First-principles data

compound  case  theory  NH displacement along the outward normal at t = 5.43 fs [Å]  NH displacement along the outward normal at t = 11.43 fs [Å]  NH displacement along the outward normal at t = 20.79 fs [Å]  NH displacement along the outward normal at t = 32.24 fs [Å]  NH displacement along the outward normal at t = 42.5 fs [Å]  NH displacement along the outward normal at t = 53.44 fs [Å]
β-phase Si$_3$N$_4$(0001) with F at 6.0 per nm² and NH at 6.0 per nm²  recoil ejection of NH from the surface, kick 25° from the outward normal at a random open azimuth to the group NH as a whole, which has 2 N-Si bonds to the surface and whose N lies 1.32 Å below the highest atom, 1.50 nm² cell at 0 K, one trajectory after a recoil of 11.47 eV  r²SCAN molecular dynamics  0.57  1.03  1.54  2.03  2.50  3.03